The reaction [C6H6N]* + HfCl4 → Cl* + [C6H6N]HfCl3* at a full inhibitor layer of aniline (bound by aniline → C6H6N* + ½ H2; 3.7 per nm²) on Cu(110) (clean surface) (slab cell with a surface area of 1.08 nm²) was studied in r²SCAN+rVV10, where its Bader charge of the reacting Cu atom at the transition state equals 0.21 e, its Bader charge of the reacting N atom at the transition state equals -1.31 e, its Bader charge of the reacting Hf atom at the transition state equals 2.40 e and its Bader charge of the reacting Cl atom at the transition state equals -0.61 e.